DFT results

Ni5P4 (space group R3m) by DFT (r2SCAN) => net magnetization 0.00 μB per atom
NbVO5 (space group Pc) by DFT (r2SCAN) => r2SCAN-calculated ε_inf 6.17
NaMoAsS (space group Pm) by r2SCAN+rVV10 => computed minimum direct band gap 1.16 eV
SrNi4O8 (space group R-3m) by hybrid DFT (HSE06) => computed energy gap 1.71 eV
Ba3Mn2Sc2Si2O5 (space group I4/mmm) by DFT (r2SCAN) => modulus of rigidity (G) 47 GPa, elastic modulus (E) 118 GPa
ZnFeO2 (space group Amm2) by r2SCAN+U => average volume per atom 11.6 Å3/atom
NiPtGeO5 (space group Cc) by r2SCAN+U (remark: the magnetic order is undecided) => net magnetization 0.00 μB per atom
Cu4Nb3WO12 (space group R-3) by DFT (r2SCAN) => net magnetization 0.00 μB per atom
BaAl2Ge (space group Cmcm) by DFT (r2SCAN) => average volume per atom 25.1 Å3/atom
KNi2O4 (space group P21/m) by r2SCAN+U => average volume per atom 12.5 Å3/atom
Si2O3NH (space group R-3m) by hybrid DFT (HSE06) => computed minimum direct band gap 5.94 eV
MgSi(BO3)2 (space group R-3) by DFT (r2SCAN) => E_f -2.78 eV per atom
CoPd5Sb3 (space group Amm2) by DFT (r2SCAN) => E_f -0.29 eV per atom
K2HfO3 (space group Pnma) by DFT (r2SCAN) => ρ 4.79 g/cm³, cohesion energy 5.49 eV per atom
La12CoNiSb10Te2 (space group Pmm2), double counting: fixed, bands: r2scan, kelvin: 600 by r2SCAN+DMFT at 600 K with a fixed double counting => percentage of magnetic-ion-derived states at the poorer edge of the DMFT gap Eg, reported as 0 if Eg is zero or set by a wide band 0.00 %
LaGaAl (space group P3m1) by DFT (r2SCAN) => average volume per atom 24.8 Å3/atom